With MGGAC, we obtain for bct Sn (space group I4/mmm) a near-Fermi-level density of states (DOS, window half-width ≈ 0.2 eV) of 0.505 states/eV per atom and an avg. Fermi velocity v_F of 16.26 10⁵ m/s.

Calculations on AgErTe₂(100) surface (space group P-42₁m) (slab thickness = 3.5 Å) with PBEsol+U+SOC yield a magnetic moment of 0.62 μB per atom.

Calculations on Al₄Co₃ (space group R3m) with SevenNet-l3i5 (machine-learned potential) yield a volume of 13.4 Å^3/atom.

With r²SCAN+D3(BJ)-ATM, we obtain for a neutral vacant Te site (site 4 of 6) in Cd₂MgTe₆Zn₃ (space group Pmm2) (24-atom cell, μ_i = μ_i(pure element)) a formation energy of 3.39 eV.

Calculations on Bi on the Al site in NiAs-type AlAs (space group P6₃/mmc) (doped with 12.5% bismuth) with r2SCAN yield a near-Fermi-level density of states (DOS, window half-width ≈ 0.4 eV) of 0.180 states/eV per atom.

With PET-OMat-S (machine-learned potential), we obtain for Au₂Ga₂Zn (space group P-3m1) a polycrystalline shear modulus in the Voigt-Reuss-Hill approximation of 11.03 GPa, a Young's modulus (Voigt–Reuss–Hill average) of 31.55 GPa, an elastic stiffness constant C11 of 99.76 GPa, an elastic stiffness constant C12 of 71.11 GPa, an elastic stiffness constant C13 of 65.75 GPa and an elastic stiffness constant C33 of 82.11 GPa.

With r²SCAN+SOC, we obtain for C₂SSc₄Se(11-20) surface (space group P-6m2) (slab thickness = 8.6 Å) (remark: doubtful: it includes the strain energy of another functional's geometry) a specific surface energy of 1.68 J/m2.

Calculations on C₈Mo₅Nb₂Ta (space group Pm) with r²SCAN+SOC (remark: doubtful: it includes the strain energy of another functional's geometry) yield a ΔH_f of -0.24 eV per atom.

Calculations on BiSc₃Te₂(110) surface (space group I4/mmm) (slab thickness = 11.7 Å) with TM yield a near-Fermi-level density of states (DOS, window half-width ≈ 0.2 eV) of 0.673 states/eV per atom.

With r2SCAN, we obtain for Al₂Ge₂O₇(001) surface (space group C2/c) (slab thickness = 9.1 Å) a VBM depth below vacuum of 8.29 eV.

Calculations on a (100)-oriented slab of Al₈Cu (approximately 8 Å thick, {110} in cubic notation, with cobalt replacing the outermost aluminum) with PBEsol+DMFT yield a largest persistent d-electron local moment in the paramagnet of 0.592 μB, an instantaneous d-shell moment (maximum over sites) of 1.476 μB and a quasiparticle mass enhancement of 1.959.

Calculations on CCrN₄Ti₄ (space group C2/m) with HSE06 (remark: not the ground state) yield a near-Fermi-level density of states (DOS, window half-width ≈ 0.4 eV) of 0.259 states/eV per atom, a spin polarization P close to the Fermi level of -3.79 % and a maximum spin magnetic moment on a single atom of 2.450 μB.